DFT results

With r2SCAN+rVV10, we obtain for ThNF [R-3m] a volume of 15.6 Å³/atom.